First-principles data

β-LiAl, r2SCAN structure / DFT (PBEsol) / ballistic-limit conductance per cross-sectional area, current crossing the (001) plane 0.245 ×10¹⁵ S/m² / ballistic-limit conductance per cross-sectional area, current crossing the (110) plane 0.244 ×10¹⁵ S/m² / ballistic-limit conductance per cross-sectional area, current crossing the (111) plane 0.238 ×10¹⁵ S/m²
BaPb (Cmcm), r2SCAN structure, axes c < a < b / LAK / ballistic-limit conductance per cross-sectional area, current crossing the (001) plane 0.152 ×10¹⁵ S/m² / ballistic-limit conductance per cross-sectional area, current crossing the (100) plane 0.124 ×10¹⁵ S/m² / ballistic-limit conductance per cross-sectional area, current crossing the (010) plane 0.0594 ×10¹⁵ S/m² / ballistic-limit conductance per cross-sectional area, current crossing the (110) plane 0.119 ×10¹⁵ S/m² / ballistic-limit conductance per cross-sectional area, current crossing the (101) plane 0.146 ×10¹⁵ S/m² / ballistic-limit conductance per cross-sectional area, current crossing the (011) plane 0.144 ×10¹⁵ S/m²
Ta2Si (I4/mcm) / RPBE (remark: not checked against measurements) / ballistic-limit conductance per cross-sectional area, current crossing the (001) plane 0.487 ×10¹⁵ S/m² / ballistic-limit conductance per cross-sectional area, current crossing the (100) plane 0.404 ×10¹⁵ S/m² / ballistic-limit conductance per cross-sectional area, current crossing the (110) plane 0.407 ×10¹⁵ S/m² / ballistic-limit conductance per cross-sectional area, current crossing the (101) plane 0.456 ×10¹⁵ S/m² / ballistic-limit conductance per cross-sectional area, current crossing the (111) plane 0.457 ×10¹⁵ S/m² / average Sharvin conductance per unit area over all plane orientations 0.442 ×10¹⁵ S/m²
SrPdCd2 (Cmcm), r2SCAN structure, axes a < c < b / LAK / ballistic-limit conductance per cross-sectional area, current crossing the (111) plane 0.517 ×10¹⁵ S/m²
YAu$_3$ (Pmmn), r2SCAN structure, axes a < c < b / r2SCAN + SOC / ballistic-limit conductance per cross-sectional area, current crossing the (001) plane 0.355 ×10¹⁵ S/m² / ballistic-limit conductance per cross-sectional area, current crossing the (100) plane 0.443 ×10¹⁵ S/m² / ballistic-limit conductance per cross-sectional area, current crossing the (010) plane 0.472 ×10¹⁵ S/m² / ballistic-limit conductance per cross-sectional area, current crossing the (110) plane 0.460 ×10¹⁵ S/m² / ballistic-limit conductance per cross-sectional area, current crossing the (101) plane 0.424 ×10¹⁵ S/m² / ballistic-limit conductance per cross-sectional area, current crossing the (011) plane 0.432 ×10¹⁵ S/m²
rocksalt ScP, r2SCAN structure / DFT (r2SCAN) / ballistic-limit conductance per cross-sectional area, current crossing the (001) plane 0.149 ×10¹⁵ S/m² / ballistic-limit conductance per cross-sectional area, current crossing the (110) plane 0.152 ×10¹⁵ S/m² / ballistic-limit conductance per cross-sectional area, current crossing the (111) plane 0.156 ×10¹⁵ S/m²
LuCoGe$_2$ (Cmcm), r2SCAN structure, axes a < c < b / LAK / ballistic-limit conductance per cross-sectional area, current crossing the (001) plane 0.728 ×10¹⁵ S/m² / ballistic-limit conductance per cross-sectional area, current crossing the (100) plane 0.608 ×10¹⁵ S/m² / ballistic-limit conductance per cross-sectional area, current crossing the (010) plane 0.295 ×10¹⁵ S/m² / ballistic-limit conductance per cross-sectional area, current crossing the (110) plane 0.597 ×10¹⁵ S/m² / ballistic-limit conductance per cross-sectional area, current crossing the (101) plane 0.680 ×10¹⁵ S/m² / ballistic-limit conductance per cross-sectional area, current crossing the (011) plane 0.712 ×10¹⁵ S/m²
La$_2$Pd$_2$In (P4/mbm), r2SCAN structure / DFT (PBEsol) / ballistic-limit conductance per cross-sectional area, current crossing the (001) plane 0.396 ×10¹⁵ S/m² / ballistic-limit conductance per cross-sectional area, current crossing the (100) plane 0.393 ×10¹⁵ S/m² / ballistic-limit conductance per cross-sectional area, current crossing the (110) plane 0.387 ×10¹⁵ S/m² / ballistic-limit conductance per cross-sectional area, current crossing the (101) plane 0.412 ×10¹⁵ S/m² / ballistic-limit conductance per cross-sectional area, current crossing the (111) plane 0.416 ×10¹⁵ S/m²
LuPtSi (Pnma), r2SCAN structure, axes b < a < c / hybrid DFT (HSE06) / ballistic-limit conductance per cross-sectional area, current crossing the (111) plane 0.501 ×10¹⁵ S/m²
C49 ZrSi$_2$ / RPBE (remark: not checked against measurements) / ballistic-limit conductance per cross-sectional area, current crossing the (001) plane 0.375 ×10¹⁵ S/m² / ballistic-limit conductance per cross-sectional area, current crossing the (100) plane 0.331 ×10¹⁵ S/m² / ballistic-limit conductance per cross-sectional area, current crossing the (010) plane 0.209 ×10¹⁵ S/m² / ballistic-limit conductance per cross-sectional area, current crossing the (110) plane 0.327 ×10¹⁵ S/m² / ballistic-limit conductance per cross-sectional area, current crossing the (101) plane 0.346 ×10¹⁵ S/m² / ballistic-limit conductance per cross-sectional area, current crossing the (011) plane 0.369 ×10¹⁵ S/m²
MoSi2-type Ti$_2$Zn, r2SCAN structure / hybrid DFT (HSE06) / ballistic-limit conductance per cross-sectional area, current crossing the (001) plane 0.497 ×10¹⁵ S/m² / ballistic-limit conductance per cross-sectional area, current crossing the (100) plane 0.670 ×10¹⁵ S/m² / ballistic-limit conductance per cross-sectional area, current crossing the (110) plane 0.683 ×10¹⁵ S/m² / ballistic-limit conductance per cross-sectional area, current crossing the (101) plane 0.659 ×10¹⁵ S/m² / ballistic-limit conductance per cross-sectional area, current crossing the (111) plane 0.679 ×10¹⁵ S/m²
LaIrGe (I4$_1$md), r2SCAN structure / r2SCAN + SOC / ballistic-limit conductance per cross-sectional area, current crossing the (001) plane 0.186 ×10¹⁵ S/m² / ballistic-limit conductance per cross-sectional area, current crossing the (100) plane 0.219 ×10¹⁵ S/m² / ballistic-limit conductance per cross-sectional area, current crossing the (110) plane 0.216 ×10¹⁵ S/m² / ballistic-limit conductance per cross-sectional area, current crossing the (101) plane 0.223 ×10¹⁵ S/m² / ballistic-limit conductance per cross-sectional area, current crossing the (111) plane 0.218 ×10¹⁵ S/m²
YMoC$_2$ (Pnma), r2SCAN structure, axes b < a < c / LAK / ballistic-limit conductance per cross-sectional area, current crossing the (001) plane 0.351 ×10¹⁵ S/m² / ballistic-limit conductance per cross-sectional area, current crossing the (100) plane 0.288 ×10¹⁵ S/m² / ballistic-limit conductance per cross-sectional area, current crossing the (010) plane 0.413 ×10¹⁵ S/m² / ballistic-limit conductance per cross-sectional area, current crossing the (110) plane 0.389 ×10¹⁵ S/m² / ballistic-limit conductance per cross-sectional area, current crossing the (101) plane 0.315 ×10¹⁵ S/m² / ballistic-limit conductance per cross-sectional area, current crossing the (011) plane 0.404 ×10¹⁵ S/m²
C16 Zr$_2$Ni, r2SCAN structure / r2SCAN + SOC / ballistic-limit conductance per cross-sectional area, current crossing the (001) plane 0.449 ×10¹⁵ S/m² / ballistic-limit conductance per cross-sectional area, current crossing the (100) plane 0.510 ×10¹⁵ S/m² / ballistic-limit conductance per cross-sectional area, current crossing the (110) plane 0.508 ×10¹⁵ S/m² / ballistic-limit conductance per cross-sectional area, current crossing the (101) plane 0.482 ×10¹⁵ S/m² / ballistic-limit conductance per cross-sectional area, current crossing the (111) plane 0.496 ×10¹⁵ S/m²
Nb$_3$Ga$_2$ (P4/mbm), r2SCAN structure / hybrid DFT (HSE06) / ballistic-limit conductance per cross-sectional area, current crossing the (001) plane 0.559 ×10¹⁵ S/m² / ballistic-limit conductance per cross-sectional area, current crossing the (100) plane 0.330 ×10¹⁵ S/m² / ballistic-limit conductance per cross-sectional area, current crossing the (110) plane 0.314 ×10¹⁵ S/m² / ballistic-limit conductance per cross-sectional area, current crossing the (101) plane 0.511 ×10¹⁵ S/m² / ballistic-limit conductance per cross-sectional area, current crossing the (111) plane 0.476 ×10¹⁵ S/m²
alpha′-Ag$_3$In (Pm$\bar{3}$m) / r2SCAN + SOC (remark: not checked against measurements) / ballistic-limit conductance per cross-sectional area, current crossing the (001) plane 0.785 ×10¹⁵ S/m² / ballistic-limit conductance per cross-sectional area, current crossing the (110) plane 0.837 ×10¹⁵ S/m² / ballistic-limit conductance per cross-sectional area, current crossing the (111) plane 0.822 ×10¹⁵ S/m² / average Sharvin conductance per unit area over all plane orientations 0.816 ×10¹⁵ S/m²
LaNiGa$_2$ (Cmmm), r2SCAN structure, axes a < c < b / r2SCAN + SOC / ballistic-limit conductance per cross-sectional area, current crossing the (111) plane 0.637 ×10¹⁵ S/m²
CsCl-type OsSi / r2SCAN + SOC (remark: not checked against measurements) / ballistic-limit conductance per cross-sectional area, current crossing the (001) plane 0.349 ×10¹⁵ S/m² / ballistic-limit conductance per cross-sectional area, current crossing the (110) plane 0.333 ×10¹⁵ S/m² / ballistic-limit conductance per cross-sectional area, current crossing the (111) plane 0.333 ×10¹⁵ S/m² / average Sharvin conductance per unit area over all plane orientations 0.337 ×10¹⁵ S/m²
B2 ScAl (Pm-3m), r2SCAN structure / DFT (PBEsol) / ballistic-limit conductance per cross-sectional area, current crossing the (001) plane 0.374 ×10¹⁵ S/m² / ballistic-limit conductance per cross-sectional area, current crossing the (110) plane 0.384 ×10¹⁵ S/m² / ballistic-limit conductance per cross-sectional area, current crossing the (111) plane 0.377 ×10¹⁵ S/m²
rocksalt YP (Fm$\bar{3}$m), r2SCAN structure / DFT (PBEsol) / ballistic-limit conductance per cross-sectional area, current crossing the (001) plane 0.118 ×10¹⁵ S/m² / ballistic-limit conductance per cross-sectional area, current crossing the (110) plane 0.121 ×10¹⁵ S/m² / ballistic-limit conductance per cross-sectional area, current crossing the (111) plane 0.124 ×10¹⁵ S/m²
KAu$_4$In$_6$ (P$\bar{6}$m2), r2SCAN structure / DFT (r2SCAN) / ballistic-limit conductance per cross-sectional area, current crossing the (0001) plane 0.493 ×10¹⁵ S/m² / ballistic-limit conductance per cross-sectional area, current crossing the (10$\bar{1}$0) plane 0.365 ×10¹⁵ S/m² / ballistic-limit conductance per cross-sectional area, current crossing the (11$\bar{2}$0) plane 0.369 ×10¹⁵ S/m² / ballistic-limit conductance per cross-sectional area, current crossing the (10$\bar{1}$1) plane 0.473 ×10¹⁵ S/m²
A15 Mo$_3$Al (Pm$\bar{3}$n) / RPBE (remark: not checked against measurements) / ballistic-limit conductance per cross-sectional area, current crossing the (001) plane 0.555 ×10¹⁵ S/m² / ballistic-limit conductance per cross-sectional area, current crossing the (110) plane 0.488 ×10¹⁵ S/m² / ballistic-limit conductance per cross-sectional area, current crossing the (111) plane 0.497 ×10¹⁵ S/m² / average Sharvin conductance per unit area over all plane orientations 0.514 ×10¹⁵ S/m²
HP-LaPtSn, r2SCAN structure / r2SCAN + SOC / ballistic-limit conductance per cross-sectional area, current crossing the (0001) plane 0.222 ×10¹⁵ S/m² / ballistic-limit conductance per cross-sectional area, current crossing the (10$\bar{1}$0) plane 0.104 ×10¹⁵ S/m² / ballistic-limit conductance per cross-sectional area, current crossing the (11$\bar{2}$0) plane 0.106 ×10¹⁵ S/m² / ballistic-limit conductance per cross-sectional area, current crossing the (10$\bar{1}$1) plane 0.203 ×10¹⁵ S/m²
AgSbTe$_2$ (P4/mmm), r2SCAN structure / DFT (PBEsol) (remark: without dispersion, so weakly bound layers or chains may lie too far apart; the lattice has imaginary phonons at 295 K in one or more functionals) / ballistic-limit conductance per cross-sectional area, current crossing the (001) plane 0.356 ×10¹⁵ S/m² / ballistic-limit conductance per cross-sectional area, current crossing the (100) plane 0.468 ×10¹⁵ S/m² / ballistic-limit conductance per cross-sectional area, current crossing the (110) plane 0.409 ×10¹⁵ S/m² / ballistic-limit conductance per cross-sectional area, current crossing the (101) plane 0.480 ×10¹⁵ S/m² / ballistic-limit conductance per cross-sectional area, current crossing the (111) plane 0.448 ×10¹⁵ S/m²